Computed values

* Ta3MoSi2C6 (No. 156), neutral carbon vacancy (V_C) (site 2 of 6), 48 atoms per supercell: r2SCAN mean outward relaxation of the nearest neighbours around the defect -0.185 Å, largest host-atom relaxation distance 0.258 Å